* HgS4SnTl2 [C2]: DFT-HSE06 cell parameter a 10.28 angstrom, b 8.327 angstrom, c-axis length 6.901 angstrom, density ρ 6.268 g/cm³, average nearest-neighbor distance 2.573 angstrom, average nearest-neighbor distance around Hg (CN = 2) 2.377 angstrom [experiment: HgS4SnTl2 (tetragonal, I-42m): density 6.876 g/cm³ (calculated from X-ray cell)]
* Ca5CoO6 [C2/m]: DFT-r2SCAN cell parameter a 5.753 angstrom, b 9.996 angstrom, c-axis length 5.749 angstrom
* Mg2TiRh4In [P4/mmm], Ga substituting for In, 1 in 4: DFT-r2SCAN cell parameter a 4.355 angstrom, c-axis length 6.245 angstrom, doped-site bond distance d_avg, averaged over the 14 nearest neighbours 2.841 angstrom, change in average atomic volume -1.405 %
* AgInPd2Sc4 [R-3m]: DFT-r2SCAN cell parameter a 4.788 angstrom, c-axis length 23.53 angstrom